Calculated properties

Formula & Space group & Functional & Energy of mixing from Li2TaNbO6 and Na2TaNbO6 in the Amm2 structure [meV/atom] \\
\hline
NbTaLiNaO$_6$ & #8 & SevenNet-0+D3(BJ) (machine-learned potential) & 1.210 \\